Simulation summary

1. MgCr2Se4 [No. 227], (100) surface: r2SCAN (remark: may be polar) surface energy 0.73 J/m²
2. antifluorite Mg2Ge [Fm-3m], (111) surface: r2SCAN surface energy 0.65 J/m²
3. TiMoB [No. 63], (111) surface: r2SCAN surface energy 2.89 J/m²
4. cadmoindite (cadmium indium sulfide), (310) surface: r2SCAN surface energy 0.54 J/m²
5. CrFe2As6 [No. 10], (100) surface: r2SCAN surface energy 1.50 J/m²
6. RuCu2Ga7 [No. 128], (103) surface: r2SCAN surface energy 1.06 J/m²
7. Bi4As2Se3 [No. 164], (0001) surface: r2SCAN surface energy 0.09 J/m²
8. spinel nickel germanate, (210) surface: r2SCAN+U+rVV10 surface energy 2.07 J/m²